With LDA, we obtain for Ge replacing Ga (next to 1 Ga and 3 Se) in trigonal InGa<sub>3</sub>Se<sub>2</sub>S<sub>2</sub> (space group No. 164) (1/18 substitution) (remark: doubtful: it includes the strain energy of another functional's geometry) a substitution energy of 1.7 eV. With HSE06, we obtain for Sn replacing Al (site 2 of 3) in orthorhombic Ga<sub>5</sub>Al<sub>3</sub>AsSb<sub>7</sub> (space group No. 25) (1/6 substitution) (remark: doubtful: it includes the strain energy of another functional's geometry) a substitution energy of 1.4 eV. Calculations on Hg replacing Al in monoclinic Ti-Zn-Al compound Ti<sub>3</sub>ZnAl (space group No. 15) (1/6 substitution) with PBEsol yield a substitution energy of 0.4 eV. With PET-MAD-S 1.6 (machine-learned potential), we obtain for Zr substituting for Ta (site 3 of 4) in Ta2WAlC2 (space group P3m1) (1 in 16) a substitution energy of -0.2 eV. With r2SCAN, we obtain for Pb substituting for Ag in La3Ag2Al7 (space group R-3m) (1 in 8) a substitution energy of 1.2 eV. Calculations on Mo replacing Cu in stannite Cu<sub>2</sub>HgSiTe<sub>4</sub> (1/8 substitution) with r2SCAN (remark: doubtful) yield a substitution energy of 2.9 eV. Calculations on Pb replacing Ga in hexagonal Hf-Mn-Ga compound Hf<sub>2</sub>Mn<sub>3</sub>Ga (space group No. 194) (1/6 substitution) with PET-MAD-S 1.6 (machine-learned potential) yield a substitution energy of 2.2 eV. Calculations on Cu substituting for Co in TaCoAl5 (space group P4/mmm) (1 in 4) with vdW-DF-cx (remark: doubtful: it includes the strain energy of another functional's geometry) yield a substitution energy of 1.4 eV. With r2SCAN+SOC, we obtain for a substitutional Au atom (site 1 of 2) in Ge-III (1/48 substitution) (remark: doubtful: it includes the strain energy of another functional's geometry) a substitution energy of 1.2 eV. With r2SCAN, we obtain for Au replacing Al in B2 RuAl (1/16 substitution) a substitution energy of 3.0 eV. Calculations on Cr replacing W in C14 Be<sub>2</sub>W (1/12 substitution) with revTPSS (remark: doubtful: it includes the strain energy of another functional's geometry) yield a substitution energy of 0.5 eV. Calculations on Cl replacing S (site 2 of 3) in triclinic W<sub>2</sub>S<sub>3</sub>Se (space group No. 1) (1/18 substitution) with SevenNet-l3i5 (machine-learned potential) (remark: doubtful: it includes the strain energy of another functional's geometry) yield a substitution energy of 0.4 eV. Calculations on W replacing Ti in rhombohedral hafnium niobium titanium carbide Hf<sub>2</sub>Nb<sub>2</sub>TiC<sub>5</sub> (space group No. 160) (1/4 substitution) with optB88-vdW (remark: doubtful: it includes the strain energy of another functional's geometry) yield a substitution energy of 1.5 eV. With PET-MAD-S 1.6 (machine-learned potential), we obtain for Sc replacing Hf in trigonal HfSn<sub>3</sub>S<sub>7</sub>Te (space group No. 156) (1/4 substitution) (remark: doubtful: it includes the strain energy of another functional's geometry) a substitution energy of 0.5 eV. Calculations on Ga substituting for Ti (3-fold site) in Ti8C5 (space group R-3m) (1 in 16) with PBEsol yield a substitution energy of 1.7 eV. Calculations on Ni replacing Cu in tetragonal calcium copper oxide CaCuO<sub>2</sub> (space group No. 123) (1/8 substitution) with HSE06 (remark: doubtful: it includes the strain energy of another functional's geometry) yield a substitution energy of -4.2 eV.